| Crystal | Case | Theory | Remark | C_Q (e²qQ/h) of ¹⁷O [MHz] |
|---|---|---|---|---|
| InGaZnO4 (amorphous, low density, 5.53 g/cm³) | O atom (bonded to 1 In and 2 Ga at 1.83 to 2.16 Å), melt-quench model no. 4, without defects | r2SCAN with semicore states | such values missed their lab check; a learned potential made the glass | 3.86 |